## amorphous ternary oxide containing indium and gallium in a mole ratio of 1 to 5, O atom (bonded to 1 In and 2 Ga; 3.78 Å from the defect) at interstitial H (charge +1; as a hydroxyl; nearest metals Ga at 2.5 Å, In at 2.6 Å, Ga at 2.6 Å, In at 2.6 Å and Ga at 2.7 Å)
LAK on r²SCAN geometries results
remark: such values missed their lab check; a learned potential made the glass
NQCC C_Q for ¹⁷O: 5.42 MHz

## amorphous ternary oxide containing gallium and zinc in a mole ratio of 1 to 5, O atom (bonded to 1 Ga and 2 Zn; 3.08 Å from the defect) at an O vacancy holding one H (charge -1; as H on metal; the missing O was bonded to 1 Ga and 3 Zn; nearest metals Ga at 1.7 Å, Zn at 1.8 Å, Zn at 2.3 Å, Zn at 2.6 Å and Zn at 3.1 Å)
HSE06 on r²SCAN geometries results
remark: such values missed their lab check; a learned potential made the glass; it may ionize in a larger cell; metals trap two of the electrons, and in HSE06 such forms are almost never as stable as charge +1
NQCC C_Q for ¹⁷O: -5.53 MHz

## amorphous indium gallium zinc oxide with an atomic ratio of In:Ga:Zn = 1:3:6, O atom (bonded to 1 In and 3 Zn; 3.69 Å from the defect) at an O vacancy holding two H (charge 0; as two H on metals; the missing O was bonded to 1 Ga and 3 Zn; nearest metals Ga at 1.6 Å, Zn at 2.1 Å, Zn at 2.2 Å, Zn at 2.7 Å and Zn at 3.4 Å)
HSE06 on r²SCAN geometries results
remark: such values missed their lab check; a learned potential made the glass
NQCC C_Q for ¹⁷O: -2.96 MHz

## bare β-Si3N4(0001), surface N atom (bonded to H and 2 Si; 0.3 Å below the adsorbate-free surface's top heavy atom; one of 2 alike) beside reacted SiH3(NiPr2) (split into C6H14NSi (on N and Si), H (on Si) and 2 × H (on N)), coverage 0.67 per nm²
r²SCAN on r²SCAN+rVV10 geometries results
remark: the surface is metastable, as it has a lower form; other products may be lower
atoms-in-molecules (AIM) charge on N in the ground state: -1.95 e
Bader charge of N with the core hole (hole charge included): -1.57 e
max–min spread in initial-state N 1s chemical shifts among like atoms: 0.17 eV

## MgF₂ (110) surface, reaction Mg(Me2amd)* + F* + H(Me2amd)(g) → Mg(Me2amd)2* + HF(g) (Me2amd = N,N'-dimethylacetamidinate) at a top Mg atom (originally bonded to 5 F), lateral cell area of 1.58 nm²
RPBE//r²SCAN+rVV10 results
remark: not checked against measurements; a state may be metastable; crowded by its periodic images
ΔE_uptake of the ligand: 2.98 eV

## monoclinic gallium sesquioxide, V_Ga-Be_Ga associate, charge -1, spin 1/2, on the Ga site with 4 O at a mean 1.84 Å and the Ga site with 6 O at a mean 2.00 Å, about C1 symmetry, nucleus: Ga with 4 O at 1.81 to 1.85 Å, 4.07 Å from the atom with the most spin
PBEsol on HSE06 geometries results
remark: this charge is never the stable one; the ground state is unsure
C_Q(⁶⁹Ga): -19.9 MHz
net unpaired spin inside the atomic Voronoi polyhedron: 0.002 electrons

## NH₃-promoted aqueous hydrolysis of the Si-Si bond of SiH(OH)₂-SiH₃ (Si cluster model), 3 additional explicit water molecules, 1 M etchant, associative mechanism
ωB97M-V/C-PCM//B3LYP-D4 results
remark: this method missed its lab check; the change with temperature is unreliable
log₁₀(k_TST/s⁻¹) per bond (80 °C, [etchant] = 1 M): 3.5

## Si0.5Ge0.5(100)-(2×1), with one H on each dimer atom, then modified (added O: 3.3 per nm²), recoil ejection of SiO from the surface, kick along the outward normal to the group SiO as a whole with ligands that it shared with its neighbours, which has 3 Si-Ge and 1 O-Si bonds to the surface and whose Si lies 3.54 Å below the highest atom, 1.22 nm² cell at 0 K, one trajectory after a recoil of 14.81 eV
r²SCAN molecular dynamics results
net rise of the SiO over the first 69.55 fs: 3.56 Å
net rise of the SiO over the first 80.13 fs: 4.00 Å
net rise of the SiO over the first 92.13 fs: 4.51 Å
net rise of the SiO over the first 104.11 fs: 5.03 Å
net rise of the SiO over the first 115.8 fs: 5.51 Å
net rise of the SiO over the first 127.72 fs: 6.01 Å

## a-Al₂O₃ on (-201)-oriented β-Ga₂O₃, Al atom (bonded to 3 O at 1.75 to 1.77 Å and 1 H at 1.75 Å; bonded to the added H; 0.5 Å into the amorphous Al2O3 from the interface) at an O vacancy with added H (charge +1; 0.9 Å into the amorphous Al2O3 from the interface) in a stack
r²SCAN ΔSCF on HSE06 geometries results
remark: atoms' shifts narrowly missed their lab check; one small model of the interface; the glass has partly ordered; the frozen core made Al's shifts 12% off in test molecules
ΔBE (Al 2p, same atom, with defect minus without): 0.65 eV

## amorphous indium gallium zinc oxide with an atomic ratio of In:Ga:Zn = 2:3:1, O atom (bonded to 1 In and 2 Ga; 2.60 Å from the defect) at an O vacancy holding one H (charge +1; as H on metal; the missing O was bonded to 2 In and 2 Ga; nearest metals Ga at 1.9 Å, Ga at 2.2 Å, In at 2.4 Å, In at 2.4 Å and Zn at 3.5 Å)
r2SCAN meta-GGA results
remark: such values missed their lab check; a learned potential made the glass
NQCC C_Q for ¹⁷O: 4.19 MHz
η (EFG): 0.52

## 4H-carborundum in P6₃mc, No. 186, Znᵢ, 4H phase, neutral defect, orientational average
r²SCAN + T-matrix and Boltzmann transport results
remark: this method missed its lab check
lattice thermal conductivity (LTC) with 1 × 10^17 defects/cm^3 at room temperature: 426 W m⁻¹ K⁻¹
lattice thermal conductivity κ_L (300 K, 1e18 defects/cm³): 408 W m⁻¹ K⁻¹
κ_ph (T = 300 K, n_def = 1 × 10¹⁹ cm⁻³): 318 W m⁻¹ K⁻¹
phononic thermal conductivity at room temperature with 1 × 10²⁰ defects per cubic centimeter: 154 W m⁻¹ K⁻¹

## hydroxyl-covered wurtzite-type ZnO(0001) bearing 5.6 bridge-bonded OH groups per square nanometer, surface Zn atom (bonded to 3 O, and to Cl of the adsorbate; 1.4 Å below the adsorbate-free surface's top heavy atom) beside reacted Cl2 (split into Cl (on Zn) and Cl (on O and Zn)), surface concentration Γ = 0.92 nm⁻²
HSE06 ΔSCF on r²SCAN+rVV10 geometries results
remark: its lab check passed, but had no case like this; the slab has an unscreened polarization field; the slab's own field lowers the top's lines by roughly 0.2 eV against the substrate's; other products may be lower
XPS chemical shift of Zn 2p3/2 from the substrate component: 0.48 eV

## Cu (copper) in Fm-3m, No. 225, (100) cleavage through a layer of substitutional S on Cu sites, S areal density 3.92 nm⁻², i.e. 1 per 4 in-plane primitive cells, uncharged cell, interlayer spacing 1.79 Å at the cut
r²SCAN+rVV10 on r²SCAN geometries results
remark: not checked against measurements
change in rigid work of separation per S atom relative to the pure crystal: -1.39 eV
critical stress σ_c for rigid cleavage, estimated at the r²SCAN peak-stress opening: 19.0 GPa
peak traction change Δσ_max/σ_max,0 relative to the pure crystal (estimated at the r²SCAN peak opening): -24.9 %

## interstitial C diffusion along the (131) twin boundary in C54-type TiSi₂, taking a as the shortest and c as the longest cell axis
GGA-PBEsol results
remark: not checked against measurements
migration barrier E_m, [10-1] direction: 2.10 eV
migration energy barrier for the in-plane direction perpendicular to [10-1]: 2.32 eV
lowest-direction migration energy relative to bulk: 1.16 eV
migration barrier in the easiest direction minus the bulk's, plus the segregation energy: -0.06 eV

## Rh(cod)Cp adsorbed on Rh(211) precovered with 7.9 O per nm², 1.78 nm² cell, cod: 1,5-cyclooctadiene
RPBE//rev-vdW-DF2 results
remark: the same calculation in rev-vdW-DF2 missed its lab check on clean surfaces
formation energy (against Rh(cod)Cp(g)): 2.58 eV
adsorption energy difference from the bare surface (positive if weaker): 2.40 eV

## AlSb in F-43m, interstitial Zn, neutral, 1e20 defects/cm³
r²SCAN + T-matrix and Boltzmann transport results
remark: this method missed its lab check
κ_L (300 K, massless defect, IFC perturbation only): 28.6 W m⁻¹ K⁻¹

## bare monoclinic-phase ZrO₂ (-111) substrate, Cl atom (bonded to 2 Zr of the surface) of the adsorbed product of the step TiCl3* → TiCl2* + Cl* (earlier: TiCl4 dissociates at its bond to Cl), surface concentration Γ = 0.75 nm⁻²
PBEsol ΔSCF on r²SCAN+rVV10 geometries results
remark: not checked against measurements; the product may have lower forms
Cl 2p3/2 XPS chemical shift referenced to the Cl atom bonded to Ti in the free TiCl₄ molecule: -2.79 eV

## decomposition of SiH₃N(CH₃)₂* to N(CH₃)₂* + SiH₃* on t-MoSi₂(112) with Si termination and a precoverage of 5.6 I/nm², simulation cell of 1.24 nm² in the surface plane
harmonic transition-state theory on r²SCAN+rVV10//rev-vdW-DF2 results
remark: the same calculation in rev-vdW-DF2 missed its lab check on clean surfaces' barriers; the surface itself rearranges; the layer rearranges into a higher form than its reference, and a lower one may exist; the search may have missed a lower arrangement of the layer; may be too fast, as any rise to the separated fragments isn't counted
log10 k_fwd (s⁻¹) at 200 °C: -1.4
log10 k_fwd (s⁻¹) at 300 °C: 1.1
log10 k_fwd (s⁻¹) at 400 °C: 2.9
log10(reaction probability per collision from the gas) at 300 °C, site blocking by the layer ignored: -13.6

## α-cristobalite SiO2(101) with 4.9 single silanols per nm², O atom (in CH3O3Zn; bonded to C, O and Zn) of the adsorbed product of the step O-ZnMe* + O3 → O-Zn(OOOMe)* (earlier: ZnMe2 binds at O-H and loses Me as CH4), coverage 0.61 per nm²
HSE06 ΔSCF on r²SCAN+rVV10 geometries results
remark: not checked against measurements; the product may have lower forms; less sure, as electrons probably drifted into a level that the hole pulls down
O 1s core-level shift (CLS) from O bonded to O in the free O₃ molecule: -1.86 eV

## NbSi₂ (niobium disilicide) in P6₂22, No. 180, Hᵢ diffusion, highest-energy TS for 3D migration, H coordination: 3 Si + 1 Nb
r2SCAN meta-GGA results
H Bader charge: -0.68 e
Bader atomic volume of hydrogen: 4.2 Å³

## AlSc in Pm-3m, No. 221, freestanding NW (wire axis ∥ [110], D = 0.64 nm), modeled as a periodic Al₄Sc₄ cell of 8 atoms
r2SCAN meta-GGA results
bond deficit of the ideal cut normalised to the bulk bond count (r_cut = 3.51 Å): 46 %
ratio of undercoordinated to total atoms N_uc/N_tot for the ideal bulk truncation: 100 %

## polar orthorhombic (Pca21) Hf₀.₅Zr₀.₅O₂ with Mg on 3.12% of the cation sites and Ta on 6.25% of the cation sites, fully relaxed Zr₁₅Hf₁₄Ta₂MgO₆₄ supercell, one special quasi-random structure
HSE06 hybrid DFT results
remark: not checked against measurements
tr(ε_∞)/3: 4.56

## one Mg atom on free-standing monolayer 1H-MoSe2 with O in place of one Se of the upper face
RPBE on r²SCAN+rVV10 geometries results
remark: not checked against measurements
permeation barrier through the sheet from the upper side, relative to the adsorption site where the atom lands: 4.02 eV
E_b(bottom→top) through the sheet, referenced to the landing site: 3.47 eV

## OH-functionalized Si(111) surface with one group bonded to each top-layer Si, band of the rock of CH3 bonded to Si (the highest in wavenumber of 3 such; 3 modes per cell) at the reacting site after the step O-H* + SiMe3(NMe2) → O-SiMe3* + HNMe2, lateral cell size 1.2 nm²
GGA-PBEsol results
remark: not checked against measurements; an idealized termination; the product may have lower forms; rough, from few k-points
absolute IR intensity A per cell (E ∥ surface, both directions summed): 270 km/mol

## Y₂O₃ (amorphous), one H2 molecule, at one cell's bottleneck, in a ring of 4 Y and 4 O atoms, centred 1.95 Å from the nearest atom of the undisturbed glass, closest contact H to O 1.77 Å
r²SCAN+rVV10 results
remark: not checked against measurements; a learned potential made the glass; for the intact gas, which may also react with the glass
overall permeation barrier along the optimal minimum-energy path (MEP) through the glass, referenced to the isolated gas species: 0.67 eV
migration barrier from the lowest-energy site to the highest saddle point on the most favorable path through the glass: 0.68 eV
zero-point contribution to the permeation barrier: 0.16 eV

## ZrC (zirconium(IV) carbide) in Fm-3m, No. 225, Fe diffusion by exchange with a vacancy, replacing carbon, with a carbon-site vacancy as its partner
PBEsol on r²SCAN geometries results
remark: not checked against measurements
solute–vacancy binding energy (positive = attractive): 0.33 eV

## Ge (germanium), Ta_Ge, at the measured lattice, charge -1, spin 1, about Td symmetry, nucleus: Ge with 3 Ge at 2.44 Å and 1 Ta at 2.52 Å, 2.52 Å from the atom with the most spin, mean of 4 alike
DD-PBE0 on HSE06 geometries results
net unpaired spin inside the atomic Voronoi polyhedron: 0.058 electrons

## amorphous In-Ga-Zn oxide (In:Ga:Zn = 3:1:1), O atom (bonded to 3 In at 2.07 to 2.15 Å), defect-free, quenched sample 6
HSE06 on r²SCAN geometries results
remark: such values missed their lab check; a learned potential made the glass
NQCC C_Q for ¹⁷O: 5.75 MHz

## dissociation of adsorbed SiH₃N(CH₃)₂ into adsorbed N(CH₃)₂ and SiH₃ on the Ru/Si-terminated (110) surface of CsCl-structured RuSi bearing 14.4 Si atoms per nm², simulation cell of 0.97 nm² in the surface plane
harmonic transition-state theory on rev-vdW-DF2 results
remark: this method missed its lab check on clean surfaces' barriers; the surface itself rearranges
common logarithm of the rate constant of the back reaction in s⁻¹ per site, at 300 °C and unit coverages: 2.8

## reaction Ru(Me-amd)2(CO)2* → Ru(CH3NC(CH3)NCH2)(Me-amd)(CO)2* + H* on Ru(0001) precovered with 4.4 C2H5 per nm², 1.59 nm² cell, Me-amd: N,N'-dimethylacetamidinate
harmonic transition-state theory on RPBE//rev-vdW-DF2 results
remark: the layer rearranges into a higher form than its reference, and a lower one may exist; the search may have missed a lower arrangement of the layer; may be too fast, as any rise to the separated fragments isn't counted
log10(reaction probability per collision from the gas) at 300 °C, site blocking by the layer ignored: -38.6

## amorphous ternary oxide containing gallium and zinc in a mole ratio of 1 to 2, O atom (bonded to 4 Zn at 1.95 to 2.01 Å), pristine structure from quench run 6
r2SCAN meta-GGA results
remark: such values missed their lab check; a learned potential made the glass
NQCC C_Q for ¹⁷O: 2.84 MHz
η (EFG): 0.81

## shorted parallel-plate capacitor made of (0001)-oriented WZ Al₀.₆₇Sc₀.₃₃N and (111)-oriented, titanium-terminated TiN electrodes, 8 cation planes thick, ordered alloy with zigzag chains of the rarer cation, rock-salt TiN strained to fit the film, abrupt single-domain model, with Mo in place of the metal of the electrode's first plane at its top interface, at the top electrode
PBEsol with a finer k-mesh on r²SCAN+rVV10 geometries results
remark: the same calculation in r2SCAN+rVV10 missed its lab check; the electrode is strained by up to 5.6%; an electrode reconstructed; includes any change in the interface's bonding
ferroelectric modulation of the electron barrier height (polarisation away from minus towards the electrode): -0.74 eV